First-principles data

We ran r²SCAN+U+rVV10 on UMnTl2Cl8 (P2/m, No. 10) and found that its Mn local moment is 4.38 μ_B and its U local moment is 1.88 μ_B.
When Al4PtNi3 (P4/mmm, No. 123) is calculated with DFT (r2SCAN), the electronic density of states at the Fermi level N(E_F) is 0.39 per eV per atom.
We ran DFT (r2SCAN) on Ni14AlSb (P4/mmm) and found that its Al local moment is -0.04 μ_B.
We ran DFT (r2SCAN) on ZnLiNaH4 (Cmcm, No. 63) and found that its shortest Zn–H bond length is 1.62 angstrom, its shortest Li–H bond length is 1.93 angstrom and its shortest Na–H bond length is 2.27 angstrom.
We ran DFT (r2SCAN) on Zr5Si2Bi (I4/mcm) and found that its mean ε2 over 800–2500 nm (interband only, no Drude term) is 32.
We ran DFT (r2SCAN) on LaZn4Ge3 (P4/mmm) and found that its mean Bader basin volume V_Bader of La is 23.1 Å³, its mean Bader basin volume V_Bader of Zn is 15.8 Å³ and its mean Bader basin volume V_Bader of Ge is 22.0 Å³.
When MoSi (Pnma, No. 62) is calculated with DFT (r2SCAN), the real permittivity ε′ at 633 nm is 4.6 and the Im(ε) at 633 nm is 24.
When Ba6Au5Sn (Immm) is calculated with DFT (r2SCAN), the interband ε_2 at 3 eV is 4.4 and the interband ε_2 at 5 eV is 5.8.
We ran r²SCAN+rVV10 on K7O2BrCl2 (I4/mmm) and found that its electron DOS effective mass is 0.48 m₀, its conduction-band effective DOS at room temperature is 8.4e+18 cm⁻³, its energy separation to the next conduction band is 0.84 eV, its hole effective mass m_h* is 1.8 m₀, its valence-band density-of-states effective mass is 5.4 m₀ and its hole effective density of states (Nv) at room temperature is 3.1e+20 cm⁻³.
We ran DFT (r2SCAN) on CsTeF6 (R-3m, No. 166) and found that its principal EFG component V_zz at the F site is 15.1 ×10²¹ V/m² and its F-site field-gradient asymmetry parameter is 0.07.
When Pt2HfY (P2_1/m, No. 11) is calculated with DFT (r2SCAN), the absorption cross section per unit volume of a small sphere in water from 400 to 700 nm is 20 μm²/μm³ and the absorption cross section per unit volume of a small sphere in water from 700 to 1350 nm is 5.2 μm²/μm³.
We ran r²SCAN+SOC on ZrIn2Se3 (P2_1/m, No. 11) and found that its spin-orbit-induced spin splitting in the valence band is 0.00 meV, its valence-band spin-splitting strength α_v is 0.00 eV Å, its CB spin splitting is 0.00 meV and its spin-splitting coefficient α for conduction electrons is 0.00 eV Å.